Cleavage along the (100) plane of HfN (Fm-3m) (hafnium and nitrogen in the top layer of each fracture surface, split between planes spaced 2.26 Å apart) was studied in r2SCAN (remark: not checked against measurements), where its relaxed work of separation W_sep in the 1×1 surface cell (both surfaces combined) equals 3.38 J m⁻², its unrelaxed work of separation (both surfaces combined) equals 3.86 J m⁻², its theoretical cohesive strength for rigid-block separation equals 33.0 GPa, its opening displacement at peak traction equals 0.45 Å and its unrelaxed work of separation per bond broken equals 1.23 eV. Within B2GP-PLYP-D3(BJ)//ωB97X-D3(BJ), the gas-phase dissociative electron attachment e⁻ + MgClBr → MgCl⁻ + Br (remark: not checked against measurements) is found to have a thermochemical reaction threshold ΔE(0 K) of 2.57 eV. Within r2SCAN ΔSCF on r2SCAN+rVV10 geometries, an S atom (bonded to H and C, and to Si of the surface) of intact adsorbed MeSH on unpassivated silicon (100) in the p(2×2) tilted-dimer structure (areal coverage of 0.85 per square nanometer) (remark: not checked against measurements; at best metastable, as a reacted form is lower) is found to have a core-level S 2p3/2 binding-energy shift (relative to S bonded to H and C in gaseous MeSH) of -0.05 eV, an initial-state part of the S 2p3/2 shift (relative to S bonded to H and C in gaseous MeSH) of 2.89 eV and a final-state (screening) part of the S 2p3/2 shift (relative to S bonded to H and C in gaseous MeSH) of -2.94 eV. Ru(PF3) on CsCl-type RuSi(110) terminated by both Ru and Si was studied in rev-vdW-DF2 (remark: this method missed its lab check), where its formation energy taking Ru(s), HF(g), PH3(g) and H2(g) as the reference states equals -1.21 eV. Within r2SCAN-D4/SMD//B3LYP-D4, hydrolytic Si–N scission mediated by aqueous HF in a SiF3-NHSiH3 cluster representing silicon nitride (extra explicit waters: 3, etchant: 1 M, mechanism: associative, path: alternative to the lowest found) (remark: this method missed its lab check; rough, as a constrained structure stands in for a saddle; ωB97M-V's Si-N barriers are far below those from measured etch rates) is found to have a Gibbs free energy barrier at 25 °C (largest rise from the reactants or any preceding minimum) of 71.1 kJ mol⁻¹. SiF2 adsorbed on the bare (111) facet of Cu (molecular adsorption, coverage 1.14 nm⁻²) was studied in vdW-DF2 (remark: the same calculation in r2SCAN+rVV10 missed its lab check), where its adsorption energy E_ads (negative = exothermic) equals -0.91 eV. Substitutional Mg solute on the Cd site at the (0001) deformation fault (I2) in CdS (P6_3mc) (charge state 0) was studied in PBEsol on r2SCAN geometries (remark: not checked against measurements), where its ΔE_seg (site adjacent to the fault plane, nearest position, negative = segregation favored) equals 0.008 eV and its segregation energy at the lowest-energy site near the fault (negative = bound) equals 0.002 eV. Within PBE0-D3(BJ)//ωB97X-D3(BJ), the gas-phase ion-pair formation e⁻ + NbO(OMe)2 → Nb(OMe)2⁺ + O⁻ + e⁻ (remark: not checked against measurements) is found to have a thermochemical reaction threshold ΔE(0 K) of 12.36 eV. The reaction SiMe3(NEt2) → C7H18NSi* + H* (by C-H scission, on the surface's metal atoms; SiMe3(NEt2) = (diethylamino)trimethylsilane) on bare TiN(100) (1.16 nm² cell) was studied in r2SCAN+rVV10 (remark: this method missed its lab check on barriers), where its activation barrier relative to the adsorbed state equals 1.81 eV and its transition-state level, with the zero of energy at the separated reactants equals 0.80 eV. the aqueous cleavage of the Sn-O bond of Sn(OH)3-OSn(OH)3 (a cluster model of SnO2) by water (3 further explicit waters, in pure water, hydrolysis) was studied in r2SCAN-D4/SMD//B3LYP-D4 (remark: this method missed its lab check; the metal has fewer neighbors than in many solids, so may react far more easily than its film; the metal may hold too few waters; ωB97M-V's barriers on metals are below measured ones; forms with a further bridge, which can be much lower, were left out), where its Gibbs free energy barrier at 25 °C (largest rise from the reactants or any preceding minimum) equals 44.3 kJ mol⁻¹ and its log10 of the pseudo-first-order Eyring rate constant per bond in s⁻¹ at 25 °C in pure water equals 5.0. Within PBEsol, off-center C on Si's site in Rh2Si (Pnma) (remark: not checked against measurements) is found to have an E_f − E_f,min for C sites, Rh-rich limit bounded by zero native defect formation energy of 0.00 eV, an E_f − E_f,min for C sites, Si-rich limit bounded by zero native defect formation energy of 1.12 eV and a formation energy relative to the most stable C site, at the midpoint of the chemical potential range of 0.00 eV. a regular In-O bond near the interface of amorphous SiO2 on amorphous InGaZnO4 (model 2) (0.2 Å into the amorphous SiO2 from interface 2, total charge 0, reaction: In-O + H2 → In-H + H-O) was studied in r2SCAN (remark: one path at one site in one model; may include a change elsewhere in the stack; not checked against measurements), where its forward activation energy equals 1.32 eV, its backward barrier equals 0.17 eV and its reaction energy equals 1.15 eV. A chlorine dopant on an oxygen site in cubic O3Y2 (Ia-3) (lowest-energy structure taken separately for each charge) was studied in HSE06 (remark: the supercell may bias an open shell's anisotropy; not checked against measurements), where its formation energy relative to the unstrained crystal at -1.5% hydrostatic volume strain, charge -1, Fermi energy at the valence band edge equals 236 meV, its formation energy relative to the unstrained crystal at +1.5% hydrostatic volume strain, charge -1, Fermi energy at the valence band edge equals -232 meV, its E_f(ε) − E_f(0) for charge state q = -1 with E_F at the VBM, biaxial strain ε = -2% in the (001) plane, most favorable orientation equals 221 meV, its E_f(ε) − E_f(0) for charge state q = -1 with E_F at the VBM, biaxial strain ε = +2% in the (001) plane, most favorable orientation equals -402 meV, its strain-induced shift in formation energy for the lowest-energy defect orientation, uniaxial stress along [110], -1% strain, q = -1, E_F = E_VBM equals 15 meV and its strain-induced shift in formation energy for the lowest-energy defect orientation, uniaxial stress along [110], +1% strain, q = -1, E_F = E_VBM equals -132 meV. Within r2SCAN-D4//ωB97X-D3(BJ), the ZrCl(NH2)⁻ + NH2 channel of dissociative attachment to ZrCl(NH2)2 in the gas phase (remark: not checked against measurements) is found to have a thermochemical reaction threshold ΔE(0 K) of 3.70 eV. heavily nitrogen-doped silicon (Fd-3m, 3.12% of sites substituted, 1.5×10²¹ cm⁻³) (periodically repeated neutral impurity with 3m point symmetry, at the pure host's r2SCAN lattice constants, SOC not included) was studied in r2SCAN (remark: not checked against measurements; another form is close in energy, and other methods may prefer it), where its VBM shift upon doping, with host-core alignment equals -0.065 eV, its retained spectral weight at the valence band maximum (VBM) equals 79 %, its N character of the VBM equals 3.6 %, its valence-band-edge spin splitting ΔE_v (minority − majority) equals -0.025 eV, its host-core-aligned shift of the conduction band minimum (CBM) with doping equals -0.001 eV and its spectral weight P_Km(k) of the conduction band edge state equals 55 %. Within HSE06 on r2SCAN geometries, an In atom (bonded to 6 O at 2.14 to 2.29 Å) in a-InGaZnO (In:Ga:Zn = 3:1:2) (sample 4, generated by quenching, no defect introduced) (remark: such values missed their lab check, which had only other elements; a learned potential made the glass) is found to have a ¹¹⁵In NMR quadrupolar coupling parameter C_Q of 174 MHz.